DFT results

Crystal & Symmetry & System & Method & Remark & Result \\
\hline
tetragonal CsPt$_{4}$Si$_{4}$(130) surface & I4/m, no. 87 & slab: large & r2SCAN meta-GGA & - & ΔE_CO* (r2SCAN) -1.60 eV \\
spinel Ag$_{2}$MoO$_{4}$(100) surface & - & slab: large & r2SCAN meta-GGA & - & ΔE_CO* (r2SCAN) -0.72 eV \\
hexagonal Zr$_{2}$GaN(10$\bar{1}$0) surface & P6$_{3}$/mmc, no. 194 & - & r2SCAN meta-GGA & - & ΔE_CO* (r2SCAN) -1.79 eV \\
rhombohedral MgPt$_{3}$Al$_{4}$(0001) surface & R$\bar{3}$m, no. 166 & slab: large & r2SCAN meta-GGA & - & ΔE_CO* (r2SCAN) -0.94 eV \\
rhombohedral Pt$_{3}$Au(0001) surface & R3m, no. 160 & slab: large & r2SCAN meta-GGA & - & ΔE_CO* (r2SCAN) -1.86 eV; ΔE_SH* (r2SCAN) -0.72 eV; ΔE$_{ad}$(CO) − ΔE$_{ad}$(SH) from DFT with r²SCAN -1.14 eV \\
rhombohedral Sc$_{3}$Ti$_{4}$WN$_{8}$(01$\bar{1}$2) surface & R$\bar{3}$m, no. 166 & - & r2SCAN meta-GGA & - & ΔE_CO* (r2SCAN) -1.86 eV \\
Cu2RuCl5 & Cm & (20-1) surface, slab: large & r2SCAN meta-GGA & - & ΔE_CO* (r2SCAN) -0.86 eV \\
cubic Cu$_{3}$AuAl & P2$_{1}$3, no. 198 & slab: large & r2SCAN meta-GGA & −0.85 eV on another face & ΔE_CO* (r2SCAN) -1.19 eV \\
hexagonal Ti$_{4}$Ta$_{2}$Sn$_{3}$C$_{4}$(11$\bar{2}$0) surface & P$\bar{6}$m2, no. 187 & slab: large & r2SCAN meta-GGA & - & ΔE_CO* (r2SCAN) -2.58 eV \\
tetragonal Hf$_{2}$ZrC$_{2}$N(001) surface & P4/nmm, no. 129 & slab: large & r2SCAN meta-GGA & - & ΔE_CO* (r2SCAN) -0.55 eV \\
cubic Ti$_{4}$C$_{3}$N(100) surface & Pm$\bar{3}$m, no. 221 & - & r2SCAN meta-GGA & - & ΔE_CO* (r2SCAN) -1.00 eV \\
tetragonal Zr$_{2}$RuPd$_{2}$Pb$_{2}$(001) surface & I4/mmm, no. 139 & slab: large & r2SCAN meta-GGA & - & ΔE_CO* (r2SCAN) -0.05 eV \\
hexagonal Ta$_{2}$In$_{2}$C(0001) surface & P6$_{3}$/mmc, no. 194 & slab: large & r2SCAN meta-GGA & - & ΔE_CO* (r2SCAN) -0.44 eV \\
tetragonal KIr$_{4}$Si$_{3}$(001) surface & P4/mmm, no. 123 & slab: large & r2SCAN meta-GGA & - & ΔE_CO* (r2SCAN) -0.43 eV \\
orthorhombic PdB(010) surface & Cmcm, no. 63 & slab: large & r2SCAN meta-GGA & - & ΔE_CO* (r2SCAN) -0.84 eV \\
stumpflite (PtSb) & - & slab: large & r2SCAN meta-GGA & −0.64 eV on another face & ΔE_CO* (r2SCAN) -0.89 eV \\
monoclinic La$_{3}$Ga$_{2}$Se$_{7}$ & P2$_{1}$, no. 4 & slab: large & r2SCAN meta-GGA & - & ΔE_CO* (r2SCAN) -0.49 eV \\
WIr3Al3Si2 & Cmmm & (100) surface, slab: large & r2SCAN meta-GGA & - & ΔE_CO* (r2SCAN) -1.35 eV \\
tetragonal Ru$_{2}$AlGeSi(001) surface & P4/mmm, no. 123 & slab: large & r2SCAN meta-GGA & - & ΔE_CO* (r2SCAN) -0.54 eV \\
Ti7MoN8 & Fm-3m & (100) surface & r2SCAN meta-GGA & - & ΔE_CO* (r2SCAN) -1.69 eV \\
orthorhombic Mg$_{2}$In$_{12}$Sn$_{10}$PTe$_{23}$(103) surface & Imm2, no. 44 & - & r2SCAN meta-GGA & - & ΔE_CO* (r2SCAN) -0.45 eV \\
tetragonal Cu$_{2}$SnBr$_{5}$(100) surface & I4/m, no. 87 & slab: large & r2SCAN meta-GGA & - & ΔE_CO* (r2SCAN) -0.65 eV \\
rhombohedral Zr$_{4}$Cd$_{2}$GaN$_{2}$(0001) surface & R3m, no. 160 & slab: large & r2SCAN meta-GGA & - & ΔE_CO* (r2SCAN) -0.35 eV \\
monoclinic Sr$_{5}$LaV$_{2}$O$_{7}$N$_{3}$(100) surface & P2$_{1}$, no. 4 & - & r2SCAN meta-GGA & - & ΔE_CO* (r2SCAN) -1.13 eV; ΔE_H$_{2}$O* (r2SCAN) -1.17 eV; ΔE$_{ad}$(CO) − ΔE$_{ad}$(H$_{2}$O) from DFT with r²SCAN 0.03 eV \\
Sr4La12Ni16Sn29Sb3 & Cmm2 & - & r2SCAN meta-GGA & −1.89 eV on another face & ΔE_CO* (r2SCAN) -2.29 eV \\
Ni3CrMo2O12 & P-1 & (001) surface, slab: large & r2SCAN meta-GGA & - & ΔE_CO* (r2SCAN) -0.78 eV \\